Calculated properties

formula, system, theory, remark, "shift of the transition-state energy by the inhibitor (inhibited less uninhibited surface, each at its best site) [eV]"
amorphous MoO3 with 4.1 OH per nm² (a model of molybdenum's native oxide), "reaction Ru(tmm)(CO)3 → Ru(tmm)(CO)2* + CO (Ru(tmm)(CO)3 = tricarbonyl(trimethylenemethane)ruthenium) at a full inhibitor layer of (dimethylamino)trimethylsilane (bound by SiMe3(NMe2) + H* → SiC3H9* + C2H7N; 2.7 per nm²), less one molecule per cell,, 1.46 nm² cell", optB88-vdW//r2SCAN+rVV10, "not checked against measurements; from a constrained structure, not a true saddle; one patch of a glass that a learned potential made", 0.26